Calculated properties

Ga2O3 (amorphous), O atom (of a hydroxyl; neighbours Ga at 1.96 Å (which has 5 O), Ga at 2.12 Å (4 O); H at 0.967 Å; 0.97 Å from the defect) at interstitial H (charge -1; as a hydroxyl; nearest metals Ga at 2.4 Å, Ga at 2.7 Å, Ga at 3.6 Å, Ga at 3.7 Å and Ga at 3.7 Å) by r2SCAN ΔSCF (remark: a learned potential made the glass; metals trap two of the electrons, and in HSE06 such forms are almost never as stable as charge +1; without the cell's charged background, about 0.2 eV higher per unit of positive charge) -> core-electron binding energy shift ΔCEBE of O 1s from the O mean in the defect-free film 0.09 eV
α-cristobalite SiO2(101) with 4.9 single silanols per nm², O atom (in C7H11HfO2; bonded to H and Hf; accepting an H bond from O, donating an H bond to O) of the adsorbed product of the step O-Hf(MeCp)2(OMe)* + H2O → O-Hf(MeCp)(OH)(OMe)* + MeCpH (earlier: Hf(MeCp)2Me(OMe) binds at O-H and loses Me as CH4), coverage 0.61 per nm² by r2SCAN ΔSCF on r2SCAN+rVV10 geometries (remark: not checked against measurements; the product may have lower forms) -> O 1s XPS peak shift in binding energy, referenced to O with 2 bonded H neighbours in H2O vapour -2.62 eV, O 1s CLS in the initial-state approximation, relative to O bonded to 2 H in an isolated H2O molecule 0.25 eV, O 1s final-state shift (screening part only) vs. O bonded to 2 H in H2O(g) -2.87 eV
Al2O3/GaN(0001) interface, O atom (bonded to 3 Al at 1.75 to 1.97 Å; 2.1 Å from the defect's centre; 3.2 Å into the amorphous Al2O3 from the interface at the Ga face (0001) of GaN) at an O vacancy (charge +2; 3.6 Å into the amorphous Al2O3 from the interface at the Ga face (0001) of GaN) in a stack by PBEsol ΔSCF on HSE06 geometries (remark: atoms' shifts narrowly missed their lab check; one small model of the interface; the glass has partly ordered; includes a wider rearrangement of the stack) -> ΔBE(O 1s) vs. the interior mean of defect-free amorphous Al2O3 0.32 eV, ΔE_init(O 1s) relative to the mean binding energy inside defect-free a-Al2O3 0.52 eV, core-hole relaxation contribution to the O 1s chemical shift vs. the defect-free a-Al2O3 interior average -0.20 eV
cubic yttrium oxide in Ia-3, cubic, O self-interstitial paired with a H interstitial, charge +1, atom: O with 1 H at 0.99 Å, 4 Y at 2.37 to 2.81 Å and 1 O at 2.72 Å, 1.0 Å from the defect by HSE06 ΔSCF on r2SCAN geometries (remark: such values missed their lab check) -> O 1s core-level shift (CLS) referenced to the ideal bulk crystal 2.70 eV
GaN with SiO2 films on its polar faces, O atom (bonded to 3 Si at 1.75 to 1.82 Å; 4.6 Å from the defect's centre; 4.4 Å into the amorphous SiO2 from the interface at the Ga face (0001) of GaN) at an O vacancy (charge +2; 3.6 Å into the amorphous SiO2 from the interface at the Ga face (0001) of GaN) in a stack by PBEsol ΔSCF on HSE06 geometries (remark: atoms' shifts narrowly missed their lab check; one small model of the interface; atoms move off their sites) -> ΔBE(O 1s) vs. the interior mean of defect-free amorphous SiO2 2.68 eV, ΔE_init(O 1s) relative to the mean binding energy inside defect-free a-SiO2 3.13 eV, core-hole relaxation contribution to the O 1s chemical shift vs. the defect-free a-SiO2 interior average -0.45 eV
alpha-alumina in R-3c, rhombohedral, oxygen divacancy, charge -2, atom: O with 3 Al at 1.79 to 1.85 Å, 2.5 Å from the defect by HSE06 ΔSCF on r2SCAN geometries (remark: such values missed their lab check) -> O 1s core-level shift (CLS) referenced to the ideal bulk crystal -1.49 eV
low-density a-InGaZnO4 (ρ = 5.53 g/cm³), O atom (neighbours Ga at 1.87 Å (which has 4 O), Zn at 2.01 Å (4 O), In at 2.14 Å (5 O), In at 2.43 Å (5 O)), quenched, defect-free, sample ID 4 by r2SCAN ΔSCF (remark: not checked against measurements; a learned potential made the glass) -> core-electron binding energy shift ΔCEBE of O 1s from the O mean in the defect-free film 0.87 eV
a-HfO2/ML-MoS2, O atom (bonded to 3 Hf at 2.00 to 2.30 Å; 3.5 Å from the defect's centre; 6.7 Å into the amorphous HfO2 from the interface) at an O vacancy (charge +2; 6.1 Å into the amorphous HfO2 from the interface) in a stack by HSE06 ΔSCF on HSE06+D3(BJ) geometries (remark: atoms' shifts narrowly missed their lab check; one small model of the interface; includes a wider rearrangement of the stack) -> ΔBE(O 1s) vs. the interior mean of defect-free amorphous HfO2 0.42 eV